Relaxed structures from a DFT study of these cases:
- a 2-atom Zn cluster on monolayer MoS2
- a single Zn adatom on monolayer MoS2
- a 3-atom Zn cluster on monolayer MoS2
- a 4-atom Zn cluster on monolayer MoS2
- a 5-atom Zn cluster on monolayer MoS2
- a 6-atom Zn cluster on monolayer MoS2

They can include metastable forms and reference structures, such as a clean host or a free molecule. Learned potentials proposed many of the starting structures, and made any amorphous part.

A slab (Mo16S32Zn6), relaxed in r2SCAN+rVV10:
54
Lattice="12.6896 0 0 6.3448 10.9895 0 0 0 21.6" pbc="T T F"
S 1.584 0.905 1.989
S 4.759 0.912 1.993
S 7.933 0.917 2.004
S 11.1 0.913 1.994
S 3.179 3.665 1.98
S 6.349 3.668 2.002
S 9.516 3.667 2.005
S 12.683 3.662 1.993
S 4.766 6.414 2.002
S 7.931 6.409 2.015
S 11.093 6.414 1.994
S 14.276 6.418 1.989
S 6.345 9.154 2.007
S 9.514 9.155 2.003
S 12.687 9.158 1.999
S 15.863 9.161 2.002
Mo 1.593 2.74 3.53
Mo 4.761 2.744 3.547
Mo 3.175 5.496 3.545
Mo 12.683 5.505 3.54
Mo 3.175 0.002 3.553
Mo 6.342 0.001 3.554
Mo 9.52 0.001 3.557
Mo 12.684 0.004 3.554
Mo 7.931 2.748 3.558
Mo 11.1 2.738 3.555
Mo 6.341 5.493 3.567
Mo 9.525 5.494 3.566
Mo 7.932 8.244 3.566
Mo 11.104 8.242 3.557
Mo 14.275 8.246 3.552
Mo 17.446 8.243 3.561
S 1.585 0.925 5.116
S 4.755 0.918 5.115
S 7.928 0.915 5.114
S 11.111 0.921 5.123
S 3.169 3.66 5.076
S 6.34 3.658 5.12
S 9.524 3.658 5.125
S 12.7 3.661 5.106
S 4.749 6.406 5.122
S 7.933 6.409 5.122
S 11.114 6.405 5.12
S 14.269 6.406 5.104
S 6.341 9.163 5.117
S 9.522 9.163 5.115
S 12.69 9.161 5.113
S 15.859 9.159 5.117
Zn 12.648 2.206 7.52
Zn 11.472 4.459 7.561
Zn 14.029 4.853 7.836
Zn 3.923 4.448 7.923
Zn 2.588 2.289 7.979
Zn 2.402 3.867 10.047

A slab (Mo16S32Zn6), relaxed in r2SCAN+rVV10:
54
Lattice="12.6896 0 0 6.3448 10.9895 0 0 0 21.6" pbc="T T F"
S 1.588 0.903 1.989
S 4.762 0.913 1.992
S 7.929 0.919 2.004
S 11.101 0.912 1.992
S 3.177 3.662 1.991
S 6.346 3.666 2.005
S 9.511 3.667 2.003
S 12.683 3.665 1.979
S 4.77 6.415 1.995
S 7.931 6.407 2.014
S 11.096 6.413 2.001
S 14.273 6.417 1.989
S 6.346 9.153 2.003
S 9.518 9.155 2.005
S 12.687 9.16 2.001
S 15.863 9.16 1.999
Mo 1.58 2.739 3.53
Mo 11.101 2.744 3.546
Mo 3.179 5.504 3.539
Mo 12.686 5.496 3.546
Mo 3.18 0.005 3.554
Mo 6.342 0.002 3.557
Mo 9.519 0.002 3.555
Mo 12.687 0 3.551
Mo 4.762 2.737 3.553
Mo 7.93 2.749 3.561
Mo 6.338 5.493 3.567
Mo 9.522 5.492 3.568
Mo 4.758 8.242 3.558
Mo 7.931 8.243 3.564
Mo 11.106 8.243 3.561
Mo 14.276 8.248 3.551
S 1.589 0.924 5.118
S 4.753 0.92 5.123
S 7.932 0.914 5.115
S 11.111 0.919 5.118
S 3.161 3.665 5.106
S 6.334 3.658 5.125
S 9.523 3.657 5.123
S 12.694 3.66 5.074
S 4.747 6.406 5.12
S 7.931 6.41 5.122
S 11.113 6.406 5.125
S 14.284 6.405 5.106
S 6.342 9.162 5.115
S 9.52 9.163 5.117
S 12.693 9.161 5.116
S 15.861 9.161 5.115
Zn 2.815 2.19 7.567
Zn 4.305 4.229 7.644
Zn 14.503 4.867 7.661
Zn 12.825 2.188 7.779
Zn 11.906 4.547 7.889
Zn 13.552 3.635 9.838

A slab (Mo16S32Zn6), relaxed in PBEsol:
54
Lattice="12.5632 0 0 6.2816 10.8801 0 0 0 21.3849" pbc="T T F"
S 4.702 0.902 1.949
S 7.852 0.879 1.927
S 11.002 0.902 1.949
S 6.258 3.641 1.927
S 9.447 3.641 1.928
S 7.852 6.357 1.949
S 1.571 0.911 1.973
S 3.129 3.635 1.969
S 12.575 3.634 1.97
S 14.133 6.347 1.987
S 4.699 6.352 1.969
S 11.005 6.353 1.97
S 6.278 9.065 1.972
S 9.427 9.065 1.973
S 12.564 9.053 1.969
S 15.702 9.053 1.969
Mo 7.852 2.72 3.441
Mo 3.144 0.002 3.525
Mo 6.276 0 3.507
Mo 9.428 0 3.507
Mo 12.561 0.001 3.525
Mo 1.571 2.722 3.535
Mo 4.708 2.715 3.507
Mo 10.995 2.715 3.508
Mo 3.146 5.437 3.539
Mo 6.284 5.445 3.507
Mo 9.419 5.445 3.508
Mo 12.558 5.437 3.54
Mo 4.71 8.159 3.534
Mo 7.852 8.158 3.525
Mo 10.994 8.159 3.535
Mo 14.134 8.165 3.539
S 1.57 0.903 5.089
S 4.729 0.917 5.08
S 7.852 0.948 5.053
S 10.975 0.916 5.08
S 3.16 3.619 5.094
S 6.318 3.606 5.054
S 9.386 3.606 5.054
S 12.544 3.619 5.094
S 4.727 6.334 5.094
S 7.852 6.327 5.08
S 10.977 6.334 5.094
S 14.134 6.347 5.099
S 6.285 9.068 5.088
S 9.419 9.069 5.089
S 12.567 9.087 5.094
S 15.701 9.086 5.094
Zn 6.445 1.907 7.406
Zn 9.277 1.891 7.403
Zn 7.847 4.371 7.403
Zn 5.311 4.18 7.611
Zn 10.379 4.178 7.615
Zn 14.128 10.667 7.61

A slab (Mo16S32Zn6), relaxed in rev-vdW-DF2:
54
Lattice="12.6803 0 0 6.3402 10.9815 0 0 0 21.5842" pbc="T T F"
S 1.586 0.918 1.988
S 4.751 0.913 1.976
S 7.926 0.9 1.969
S 11.1 0.913 1.976
S 3.164 3.667 1.989
S 6.328 3.668 1.969
S 9.523 3.668 1.97
S 12.686 3.666 1.989
S 4.747 6.408 1.989
S 7.925 6.411 1.976
S 11.103 6.408 1.989
S 14.265 6.406 2.003
S 6.337 9.15 1.988
S 12.683 9.143 1.989
S 15.848 9.143 1.989
S 9.513 9.15 1.988
Mo 6.335 -0.001 3.546
Mo 4.752 2.741 3.546
Mo 7.925 2.745 3.514
Mo 11.098 2.742 3.547
Mo 6.341 5.495 3.546
Mo 9.509 5.495 3.547
Mo 15.855 10.98 3.546
Mo 0 0 3.552
Mo 3.171 0.001 3.553
Mo 1.585 2.746 3.559
Mo 3.173 5.489 3.567
Mo 12.677 5.489 3.567
Mo 4.754 8.236 3.559
Mo 7.925 8.236 3.552
Mo 11.096 8.236 3.559
Mo 14.265 8.24 3.567
S 1.585 0.912 5.125
S 4.762 0.919 5.119
S 7.925 0.937 5.108
S 11.089 0.918 5.119
S 6.36 3.649 5.108
S 9.491 3.649 5.109
S 3.179 3.654 5.129
S 12.672 3.654 5.129
S 4.765 6.402 5.129
S 7.925 6.399 5.119
S 11.085 6.402 5.129
S 14.265 6.406 5.137
S 6.342 9.152 5.124
S 9.508 9.152 5.125
S 12.679 9.162 5.129
S 15.852 9.162 5.13
Zn 6.458 1.898 7.642
Zn 9.412 1.879 7.637
Zn 7.919 4.469 7.637
Zn 5.275 4.267 7.938
Zn 10.557 4.264 7.945
Zn 14.259 10.669 7.938

A slab (Mo16S32Zn6), relaxed in PBEsol:
54
Lattice="12.5632 0 0 6.2816 10.8801 0 0 0 21.3849" pbc="T T F"
S 3.148 3.631 1.94
S 14.136 6.353 1.949
S 1.567 0.891 1.953
S 4.712 0.903 1.954
S 7.852 0.911 1.966
S 10.991 0.902 1.954
S 6.288 3.631 1.964
S 9.419 3.631 1.966
S 12.557 3.626 1.95
S 4.718 6.35 1.965
S 7.854 6.343 1.979
S 10.98 6.351 1.957
S 6.281 9.064 1.97
S 9.421 9.063 1.966
S 12.559 9.068 1.961
S 15.707 9.069 1.962
Mo 3.142 0.002 3.518
Mo 6.279 0.001 3.519
Mo 9.425 0.001 3.519
Mo 12.557 0.005 3.522
Mo 1.578 2.71 3.491
Mo 4.713 2.717 3.509
Mo 7.852 2.721 3.525
Mo 10.989 2.709 3.516
Mo 3.143 5.441 3.511
Mo 6.277 5.437 3.533
Mo 9.431 5.438 3.534
Mo 12.556 5.45 3.503
Mo 7.853 8.162 3.53
Mo 10.992 8.159 3.523
Mo 14.133 8.164 3.514
Mo 17.271 8.161 3.526
S 3.137 3.622 5.042
S 1.57 0.92 5.092
S 4.705 0.911 5.083
S 7.85 0.903 5.08
S 11.001 0.915 5.092
S 6.273 3.621 5.09
S 9.435 3.621 5.095
S 12.577 3.627 5.064
S 4.702 6.341 5.092
S 7.853 6.346 5.089
S 11.006 6.337 5.092
S 14.126 6.341 5.073
S 6.279 9.07 5.084
S 9.425 9.072 5.083
S 12.566 9.07 5.08
S 15.7 9.069 5.082
Zn 12.497 2.139 7.393
Zn 11.309 4.396 7.402
Zn 13.883 4.743 7.642
Zn 3.917 4.385 7.744
Zn 2.585 2.208 7.765
Zn 2.394 3.769 9.854

A slab (Mo16S32Zn6), relaxed in rev-vdW-DF2:
54
Lattice="12.6803 0 0 6.3402 10.9815 0 0 0 21.5842" pbc="T T F"
S 1.583 0.907 1.979
S 4.756 0.913 1.979
S 7.924 0.918 1.985
S 11.095 0.914 1.979
S 3.174 3.663 1.974
S 6.343 3.665 1.987
S 9.51 3.664 1.989
S 12.676 3.66 1.983
S 4.76 6.407 1.987
S 7.927 6.403 1.998
S 11.088 6.407 1.985
S 14.267 6.408 1.977
S 6.341 9.15 1.99
S 9.509 9.148 1.988
S 12.677 9.153 1.983
S 15.853 9.151 1.982
Mo 3.172 0 3.55
Mo 9.511 0 3.548
Mo 1.589 2.74 3.538
Mo 4.757 2.743 3.547
Mo 3.171 5.492 3.549
Mo 12.676 5.497 3.546
Mo 14.266 8.239 3.547
Mo 6.339 0.001 3.552
Mo 12.676 0.003 3.553
Mo 7.925 2.746 3.554
Mo 11.092 2.739 3.554
Mo 6.338 5.489 3.562
Mo 9.516 5.489 3.565
Mo 7.926 8.238 3.56
Mo 11.095 8.236 3.554
Mo 17.434 8.237 3.556
S 1.586 0.921 5.123
S 4.752 0.917 5.123
S 7.925 0.913 5.12
S 11.095 0.915 5.123
S 3.166 3.657 5.1
S 6.337 3.655 5.127
S 9.514 3.654 5.13
S 12.689 3.66 5.117
S 4.75 6.406 5.128
S 7.926 6.406 5.131
S 11.104 6.405 5.128
S 14.262 6.408 5.115
S 6.338 9.154 5.126
S 9.513 9.155 5.125
S 12.682 9.153 5.12
S 15.847 9.153 5.121
Zn 12.634 2.042 7.696
Zn 11.446 4.451 7.798
Zn 14.172 4.763 7.896
Zn 2.781 2.141 8.048
Zn 4.199 4.403 8.092
Zn 2.524 3.753 10.258
